DFT results

crystal & space group & case & functional & remark & ΔE$_{sub}$ [eV] \\
\hline
In3Ga2AlN6 & P2 & P substituting for N (next to 2 Ga and 2 In), 1 in 12 & WC & doubtful: it includes the strain energy of another functional's geometry & 1.35 \\